Within HSE06, a gold substitutional on palladium (site 1 of 4) in Ag2NbPd9 (P4/mmm, No. 123) (1 in 18) is found to have a density of states within about 0.4 eV of the Fermi energy of 0.472 states/eV per atom.